| Crystal | Space group | System | Method | Remark | Result |
|---|---|---|---|---|---|
| pristine molybdenum (110) substrate | - | C atom (bonded to 3 H and Si; one of 3 alike) of intact adsorbed SiMe3(NMe2), adsorbed at an areal density of 0.89/nm² | RPBE ΔSCF on r2SCAN+rVV10 geometries | its lab check passed, but had no case like this; at best metastable, as a reacted form is lower | C 1s XPS peak position on a Fermi-referenced binding-energy scale calibrated with one measured line 284.40 eV |
| ZnNaSb | P4/nmm | structure optimized with r2SCAN | r2SCAN+SOC | its Fermi surface is small, so slight doping could change this greatly; it has a gap, or nearly one, in some functional, so may be no metal | ballistic conductance per unit area across the (001) plane 0.0159 ×10¹⁵ S/m²; ballistic conductance per unit area across the (100) plane 0.0581 ×10¹⁵ S/m²; ballistic conductance per unit area across the (110) plane 0.0572 ×10¹⁵ S/m²; ballistic conductance per unit area across the (101) plane 0.0508 ×10¹⁵ S/m²; ballistic conductance per unit area across the (111) plane 0.0536 ×10¹⁵ S/m² |
| monoclinic HfO2(010) between W(110) electrodes | - | model's only W atom bonded to ten W and two Hf in the electrode in a stack | PBEsol on r2SCAN geometries | atoms' shifts narrowly missed their lab check; one small model of the interface | initial-state core-level binding-energy shift (CLS) of W 4f relative to the mean for the electrode's interior sites 0.14 eV |
| Si-Si scission by HF(aq) (Si model cluster: SiH2F-SiH3) | - | associative attack at 1 molar etchant, with 3 more water molecules included explicitly | B3LYP-D4/C-PCM | this method missed its lab check | Gibbs free energy increase at 25 °C between the two points that define the ωB97M-V barrier 105.2 kJ mol⁻¹ |